{"formula": "La4In2S", "sg": "C2/m, monoclinic", "xc": "r2SCAN", "In 5p orbital occupancy per atom": 2.2, "occupied In 5p band centre relative to E_F [eV]": -1.13, "S 3p orbital occupancy per atom": 4.4, "occupied S 3p band centre relative to E_F [eV]": -4.44}